Simulation summary

Compound, Symmetry, System, Functional, Remark, Result
SiCl4 adsorbed on Si-terminated Mo3Si(110) precovered with 11.8 N per nm², -, 1.35 nm² cell, rev-vdW-DF2, the surface itself rearranges; the layer rearranges into a lower form than its reference; may include a further rebuilding of the surface, longest chlorine-silicon bond length in the adsorbate 2.05 Å
monoclinic hafnium oxide, P2_1/c, "Lu substitutional on Hf paired with a S substitutional on O, defect charge +3, O site with CN = 3, C1 point symmetry", HSE06 at r2SCAN's lattice, -, "interatomic distance d_S–O from the defect S, averaged over 2 adjacent O atoms 1.576 Å"
the reaction AlI3* → AlI2* + I* on Al/Ni-terminated NiAl(110) precovered with 22.4 Ni per nm², -, 0.94 nm² cell, r2SCAN+rVV10//rev-vdW-DF2, the same calculation in rev-vdW-DF2 missed its lab check on clean surfaces' barriers; may include the slab's own magnetism; no saddle was found on the path; a reactant or product has no intact minimum, "top of the proposed energy profile, with the gas-phase reactant as the zero of energy -3.94 eV"
w-aluminum nitride, -, "Pt substitutional on Al, charge -1, spin 1, about Cs symmetry, nucleus: N with 4 Al at 1.90 to 1.91 Å, 3.05 Å from the atom with the most spin", r2SCAN on HSE06 geometries, -, local spin population from Voronoi analysis 0.045 electrons